DFT results

compound & symmetry & system & functional & volume strain ε$_V$ [%] \\
\hline
rhombohedral LiInPI & R3m & under 2 GPa & PBEsol & -5.894 \\
δ-AuSn & P63/mmc & at 4 GPa & PBEsol & -3.868 \\
tetragonal ordered CaTi$_{0.5}$Zr$_{0.5}$O$_3$ & P4/mmm & under 2 GPa & r²SCAN & -1.081 \\
tetragonal ordered Ga$_{0.25}$In$_{0.25}$Al$_{0.5}$N & P4/mmm & under 8 GPa & PBEsol & -3.299 \\
tetragonal TiSi$_5$N$_8$ & I$\bar{4}$ & under 6 GPa & LDA & -2.307 \\
tetragonal Sn$_4$ZnSe$_5$ & I4/mmm & under 2 GPa & r²SCAN & -5.464 \\
tetragonal ZnIn$_2$Te$_4$ & I$\bar{4}$ & under 3 GPa & PBEsol & -7.787 \\
trigonal Sn$_3$Pb$_3$C$_4$Ge$_2$ & P3m1 & under 1.5 GPa & rev-vdW-DF2 & -2.123 \\
trigonal Zn$_6$SSe$_3$Te$_2$ & P3m1 & under 3 GPa & PBE & -4.919 \\
tetragonal Pb$_2$BiTaO$_6$ & P4/mmm & under 9 GPa & PBE & -6.903 \\
ScVPSb & P63mc & at 15 GPa & PBE & -10.82 \\
Ba2TiSnO6 & P4/mmm & at 2.5 GPa & PBEsol & -1.459 \\
wurtzite MgO & - & under 3 GPa & PBEsol & -8.543 \\
2H-WSe2 & P63/mmc & at 6 GPa & PBE+D3(BJ) & -7.888 \\
tetragonal BaTiO$_2$S & P4/mmm & under 2.5 GPa & PBEsol & -1.937 \\
paraelectric LiNbO$_3$ & - & under 2.5 GPa & PBEsol & -1.557 \\